First-principles data

According to r2SCAN ΔSCF on r2SCAN+rVV10 geometries, an F atom (bonded to C; one of 2 alike) of intact adsorbed CHF3 on bare anatase-phase TiO2 (101) substrate (surface coverage 0.86 nm⁻²) (remark: not checked against measurements) has a core-level F 1s binding-energy shift (relative to F bonded to C in gaseous CHF3) of -0.85 eV, an initial-state part of the F 1s shift (relative to F bonded to C in gaseous CHF3) of 0.36 eV and a final-state (screening) part of the F 1s shift (relative to F bonded to C in gaseous CHF3) of -1.21 eV.

According to ωB97M-V//ωB97X-D3(BJ), the gas-phase silylation Ir(acac)3 + SiH4 → Ir(SiH3)(acac)2 + Hacac (Hacac: acetylacetone (enol), acac: acetylacetonate) (remark: not checked against measurements) has a reaction enthalpy at 298 K of 13.1 kJ/mol, a Gibbs energy of reaction at 100 °C and 1 bar of -12.2 kJ/mol, a Gibbs energy of reaction at 200 °C and 1 bar of -19.4 kJ/mol, a Gibbs energy of reaction at 300 °C and 1 bar of -26.5 kJ/mol and a Gibbs energy of reaction at 400 °C and 1 bar of -33.7 kJ/mol.

At the ωB97M-V//ωB97X-D3(BJ) level, the gas-phase dissociation V(NtBu)F3⁺ → V(NtBu)F2⁺ + F (remark: not checked against measurements; the double hybrid and the other functionals disagree; spin-contaminated; the ion is at best metastable) shows a dissociation energy at 0 K of 3.72 eV.

According to rev-vdW-DF2//r2SCAN+rVV10, the reaction O-H* + Ta(OEt)5 → O-Ta(OEt)4* + EtOH (first ligand exchange) on α-cristobalite SiO2(101) with 4.9 single silanols per nm² (1.63 nm² cell) (remark: not checked against measurements) has an adsorption energy before reaction (negative if bound) of -1.51 eV, a reaction energy (from the separated reactants to the separated products) of -0.82 eV, a reaction energy (from the separated reactants to the separated products, at the best site found) of -1.28 eV, a reaction energy (from the separated reactants to the adsorbed products, before desorption) of -1.89 eV and a desorption energy of the gaseous product of 1.08 eV.